Simulation summary

Calculations on TiSnO4 (space group Pca21, #29) with DFT (r2SCAN) yield a net magnetic moment μ of 0.00 μ_B/atom.

Calculations on Fe6SiB2 (space group Immm, #71) with DFT (r2SCAN) yield a net magnetic moment μ of 1.51 μ_B/atom.

Calculations on ScAlRhTa3O6F12 (space group P3) with r2SCAN+rVV10 yield a net magnetic moment μ of 0.00 μ_B/atom.

With DFT (r2SCAN), we obtain for Sc4BC4 (space group I4/mmm, #139) a net magnetic moment μ of 0.00 μ_B/atom.

Calculations on Cs2Cu7Nb3Te12 (space group Imm2, #44) with DFT (r2SCAN) yield a net magnetic moment μ of 0.00 μ_B/atom.

Calculations on Ir2Al3 (space group P-4c2, #116) with DFT (r2SCAN) yield a net magnetic moment μ of 0.00 μ_B/atom.

Calculations on Cs7Cu3As2 (space group P-3m1, #164) with DFT (r2SCAN) (remark: the magnetic order is undecided) yield a net magnetic moment μ of 0.09 μ_B/atom.

With r2SCANh, we obtain for beta-zinc phosphate a net magnetic moment μ of 0.00 μ_B/atom.

Calculations on Ni2RhIr2 (space group Cmcm, #63) with DFT (r2SCAN) (remark: the magnetic order is undecided) yield a net magnetic moment μ of 0.49 μ_B/atom.

With DFT (PBEsol), we obtain for C40 VSi2 (space group P6422) a net magnetic moment μ of 0.00 μ_B/atom.

With DFT (r2SCAN), we obtain for palladium(II) bromide (PdBr2) (space group R-3, #148) a net magnetic moment μ of 0.00 μ_B/atom.

With DFT (r2SCAN), we obtain for CsBa5Ta4Nb2O18 (space group Pmmm, #47) a net magnetic moment μ of 0.00 μ_B/atom.

With DFT (PBEsol), we obtain for Au3ZnGa3 (space group R3m, #160) a net magnetic moment μ of 0.00 μ_B/atom.

With DFT (r2SCAN), we obtain for Ac2O3 (space group C2/m) a net magnetic moment μ of 0.00 μ_B/atom.

Calculations on CsZnScS3 (space group R3m) with r2SCAN+rVV10 yield a net magnetic moment μ of 0.00 μ_B/atom.

Calculations on Ir3Ga3P4 (space group Im-3m, #229) with DFT (r2SCAN) yield a net magnetic moment μ of 0.00 μ_B/atom.